- BaMn2Ni2As3 (space group P-4m2): r2SCAN meta-GGA formation energy -0.60 eV/atom
- CSi (space group R-3, rhombohedral): DFT (PBE) formation energy 0.08 eV/atom [experiment: CSi (phase not stated): formation enthalpy -65.3 kJ/mol (298 K)]
- GdAu2Al intermetallic (space group Fm-3m, cubic): r2SCAN meta-GGA formation energy -0.69 eV/atom
- FeHO2 (space group P21/c, monoclinic): r2SCAN+U formation energy -1.48 eV/atom [experiment: FeHO2 (goethite, Pnma): formation enthalpy -558.98 kJ/mol, or -1.4484 eV/atom (298 K)]
- yttrium aluminum fluoride (YAlF6) (space group Imma, orthorhombic): DFT (PBE) formation energy -3.80 eV/atom
- LiO3P (space group Cc, monoclinic): r2SCAN meta-GGA formation energy -2.44 eV/atom [experiment: LiO3P (monoclinic, P2/c): formation enthalpy -1254.8 kJ/mol (298 K)]
- molybdenum fluoride (MoF5) (space group C2/m, monoclinic): r2SCAN+U formation energy -2.62 eV/atom [experiment: formation enthalpy -1387.4 kJ/mol (monoclinic, 298 K)]
- rubidium sodium sulfide (RbNaS) (space group P63/mmc, hexagonal): r2SCAN+rVV10 formation energy -1.23 eV/atom
- BrI3Ti (space group Pc, monoclinic): r2SCAN+D4 formation energy -0.97 eV/atom
- lithium gold oxide (LiAuO2) (space group Pmmm, orthorhombic): r2SCAN meta-GGA formation energy -0.92 eV/atom
- Ti2Ta7Ir11 intermetallic (space group P4/mmm, tetragonal): DFT (PBE) formation energy -0.62 eV/atom
- VNi8Ga (space group P4/m): r2SCAN+rVV10 formation energy -0.16 eV/atom
- GeO6Sr2Zr (space group P4/mbm, tetragonal): r2SCAN meta-GGA formation energy -3.01 eV/atom
- strontium lanthanum copper oxide (SrLaCu2O6) (space group P4/mmm, tetragonal): r2SCAN meta-GGA formation energy -1.93 eV/atom
- strontium yttrium nickel germanide (SrYNiGe3) (space group Cmmm, orthorhombic): r2SCAN meta-GGA formation energy -0.71 eV/atom
- Pb3ZrS2 (space group P-3m1): r2SCAN meta-GGA formation energy -0.88 eV/atom
- AsInMn2Te (space group I4mm, tetragonal): r2SCAN meta-GGA formation energy -0.36 eV/atom
- beryllium tin fluoride (BeSnF4) (space group P4/n, tetragonal): r2SCAN+rVV10 formation energy -2.97 eV/atom
- BiBr4Te2 (space group P-1, triclinic): r2SCAN+D4 formation energy -0.54 eV/atom
- Sb2Se3 (space group P-3m1): r2SCANh formation energy -0.25 eV/atom [experiment: Sb2Se3 (phase not stated): formation enthalpy -133 kJ/mol (298.15 K, derived from enthalpy of mixing at 935 K, liquid mixing calorimetry)]
- gadolinium ytterbium oxide (Gd2Yb5O8) (space group Cmmm, orthorhombic): r2SCAN meta-GGA formation energy -3.26 eV/atom
- Cl2HSc (space group P63/mmc, hexagonal): r2SCAN meta-GGA formation energy -1.84 eV/atom
- B2C4Ti5 (space group R-3m, rhombohedral): DFT (PBE) formation energy -0.67 eV/atom
- titanium chloride (TiCl3) (space group C2/m, monoclinic): r2SCAN+U+rVV10 formation energy -1.90 eV/atom [experiment: TiCl3 (phase not stated): formation enthalpy -1.79 eV/atom (298 K)]
- lanthanum actinium titanium oxide (La2Ac2Ti3O12) (space group R-3, rhombohedral): r2SCAN meta-GGA formation energy -3.64 eV/atom
- MnCoGe (space group P4/nmm): r2SCAN meta-GGA formation energy -0.20 eV/atom
- gallium oxide (Ga16O23) (space group R-3m, rhombohedral): r2SCAN meta-GGA formation energy -1.98 eV/atom
- beryllium hafnium sulfide (Be2HfS4) (space group P-3m1, trigonal): r2SCAN+rVV10 formation energy -1.39 eV/atom
- BaMoO6Si2 (space group I4/m, tetragonal): r2SCAN+U formation energy -2.89 eV/atom
- F6HgSi (space group R-3, rhombohedral): r2SCAN+rVV10 formation energy -2.78 eV/atom
- PbCu2O4 (space group I41/a): r2SCANh formation energy -0.84 eV/atom
- B5CRb (space group I4/mmm, tetragonal): r2SCAN meta-GGA formation energy -0.10 eV/atom